DFT results

1. c-BN, vacancy–Si complex (Vac_N–Si_B), charge -1, spin 1/2, about C1 symmetry, nucleus: N with 3 B at 1.54 to 1.56 Å and 1 Si at 1.89 Å, 4.03 Å from the atom with the most spin: HSE06 ¹⁴N principal hyperfine coupling constant (smallest in magnitude) 13.3 MHz, principal component of A(¹⁴N) with the second-largest magnitude 13.3 MHz, largest-magnitude principal value of the ¹⁴N hyperfine tensor 20.0 MHz, part of the ¹⁴N hyperfine constant a_iso due to core-electron spin polarization -1.89 MHz